Compound	Symmetry	Theory	Remark	Formation energy [eV per atom]
rhombohedral As2In5N2Sb	R3m, no. 160	optB86b-vdW	doubtful: it includes the strain energy of another functional's geometry	0.15
cubic BaCdPt4	F-43m, no. 216	r2SCAN+SOC	-	-0.50
rhombohedral Br2Pb2S	R-3m, no. 166	r2SCAN+rVV10	-	-1.02
orthorhombic Cu2MgSe2SiTe2	Fmm2, no. 42	PET-OMat-S+D3(BJ) (machine-learned potential)	-	-0.33
A15 AuV3	Pm-3n, no. 223	vdW-DF3-opt2	-	-0.06
cubic Fr2I6InLa	Fm-3m, no. 225	PET-MAD-S 1.6 (machine-learned potential)	-	-1.64
trigonal Pb2S3Se3Ti	P3m1, no. 156	vdW-DF-cx	doubtful: it includes the strain energy of another functional's geometry	-0.42
trigonal Al2Se3TeTl2	P3m1, no. 156	DFT-HSE06	-	-0.67
tetragonal AgCr2O8Sc	I-4m2, no. 119	DFT-r2SCAN	-	-2.00
Ba4Se2STe	Pmmm	MACE-MPA-0 (machine-learned potential)	-	-1.98
tetragonal AlGaNa2S4	I-4, no. 82	r2SCAN+rVV10	-	-1.32
trigonal Co5S6Ti	P-31m, no. 162	PET-OMat-S (machine-learned potential)	-	-0.47
monoclinic Al3As2Bi2Ga	Cm, no. 8	DFT-HSE06	-	-0.25
orthorhombic BaCdO2	Pnma, no. 62	SCAN+rVV10	-	-2.14
MgAg2SnS4	I-42m	DFT (LDA)	-	-0.61
monoclinic Hf2P6Y3Zr	C2/m, no. 12	DFT-HSE06	-	-1.66
trigonal C6Mo3Si2Ti	P3m1, no. 156	DFT-r2SCAN	-	0.13
orthorhombic BaCuLaSe3	Cmcm, no. 63	DFT-r2SCAN	-	-1.87
orthorhombic MgOY3	Pmmm, no. 47	rVV10	doubtful: it includes the strain energy of another functional's geometry	-1.22
orthorhombic LuN2Sc	Cmmm, no. 65	DFT-r2SCAN	-	-2.11
cubic MgNY3	Pm-3m, no. 221	SCAN	-	-0.87
monoclinic Au2Cs3P2Rb	Pm, no. 6	DFT-HSE06	-	-0.47
tetragonal AgAl5Ti4	P4/mmm, no. 123	PET-OMat-S (machine-learned potential)	-	-0.35
rhombohedral Mg3Ti2	R-3m, no. 166	DFT-PBEsol	-	0.07
monoclinic Cu2In2SSe3	C2, no. 5	DFT (LDA)	-	-0.45
monoclinic LaMoN3	P21/m, no. 11	DFT-r2SCAN	-	-1.07
Sc5Al3N8	R-3m	DFT-PBEsol	-	-1.74
orthorhombic C4MoV3	Pmm2, no. 25	DFT-HSE06	-	0.14
rhombohedral Bi4SSe3Te2	R3m, no. 160	r2SCAN+D3(BJ)	-	-0.37
TaAu	P4/nmm	SCAN	doubtful: it includes the strain energy of another functional's geometry	-0.18
cubic IrRh3	Pm-3m, no. 221	PET-OMat-S (machine-learned potential)	-	-0.01
RbNaO6	C2/m	MACE-MPA-0 (machine-learned potential)	doubtful: it relaxed to a cell whose proportions differ from the given one's by over 8%	-0.81